Calculated properties

With HSE06, we obtain for C on the O site next to C on the Si site in low quartz (SiO2) (charge -1, spin 1/2, about C1 symmetry, nucleus: O with 1 C at 1.41 Å and 1 Si at 1.62 Å, 2.45 Å from the atom with the most spin) (remark: this charge is never the stable one) a ¹⁷O A_iso of -23.6 MHz, an anisotropic ¹⁷O hyperfine coupling constant b (A∥ = a + 2b) of -3.97 MHz, a ¹⁷O nuclear quadrupole coupling e²Qq/h of -9.93 MHz, an asymmetry parameter of the electric-field-gradient (EFG) tensor of 0.21, a N↑ − N↓ in the atom's Voronoi cell of 0.025 electrons and an integrated s spin density inside the atomic PAW sphere of 0.003 electrons.